compound, space group, system, method, remark, result
hexagonal lanthanum oxide, P-3m1, "H-O pair (H_i–O_i), charge +1, at a 6-fold site of O, C1 symmetry, local vibrational mode: the 3rd highest of 4, mainly a stretch of O-O", RPBE at r2SCAN's lattice, "its lab check passed, but had no case like this", harmonic wavenumber 869 cm-1
Ruddlesden-Popper Sr5Ti4O13 with 2 Sr replaced by La and 2 Ti replaced by Sc per 2 formula units, -, "lowest-energy ordering found, stress-free, P-1 symmetry, axes from the undistorted Ruddlesden-Popper structure (a ≤ b), single-domain clamped crystal at 0 K", DFT-LDA, the same calculation in r2SCAN+rVV10 missed its lab check, lowest principal static permittivity 29.7; middle principal static permittivity 85.0; highest principal static permittivity 103
Cl diffusion along the coincidence interface of Ir(111) with bcc Ta(110), -, "coincidence lattice with 6:5 surface cells, θ = 19.5°, ε(Ta) = 0.8%, -1.3%", RPBE, "the same calculation in r2SCAN missed its lab check; an idealized interface; metastable, as the host can rebuild around the defect", migration barrier of the pair of substitutional Cl and a vacancy on Ir sites (along [-101]) 2.69 eV; migration barrier of the pair of substitutional Cl and a vacancy on Ir sites (along [1-21]) 2.93 eV
individual Ti atom on an uncovered InAs(110) substrate, -, -, r2SCAN+rVV10, "this method missed its lab check on metal adatoms; the adatom is metastable, as it's lower once it enters or rearranges the surface; it lies within the top layers, so is no ordinary adatom; functionals disagree on its spin", adsorption energy from the free atom (negative if bound) -3.468 eV
EtSH adsorbed on bare β-Si3N4(10-10), -, molecularly adsorbed at 0.76 per nm², r2SCAN+rVV10, -, deformation energy of the surface 0.46 eV; deformation energy of the adsorbate 0.07 eV; interaction energy of the deformed adsorbate and surface -2.36 eV; nonlocal dispersion term of the adsorption energy -0.27 eV
zinc-blende GaAs, F-43m, "interstitial Ta, net spin 3 μB at charge +2 and 2 μB at charge +1", HISS + one-dimensional multiphonon theory with HSE06 coupling, "from an extrapolated curve; other routes probably dominate; such values missed their lab check badly, and real capture can be far faster", direct multiphonon capture cross-section at 300 K (electron capture at charge +2) 8.3e-18 cm²
an extra Co atom in amorphous WO3, -, "charge +3, mean over cells' lowest sites", DFT (r2SCAN), a learned potential made the glass, Bader charge of Co 1.74 e; net spin moment 4 μB
monoclinic gallium oxide, -, "Re-on-Ga substitution (Re_Ga), charge +3, spin 1/2, on the Ga site with 6 O at a mean 2.00 Å, about Cs symmetry, nucleus: Ga with 4 O at 1.80 to 1.99 Å, 3.44 Å from the atom with the most spin", hybrid DFT (HSE06), -, quadrupole coupling eQVzz/h of ⁶⁹Ga 51.7 MHz; field-gradient asymmetry η 0.05; net spin on the atom (in its Voronoi cell) 0.000 electrons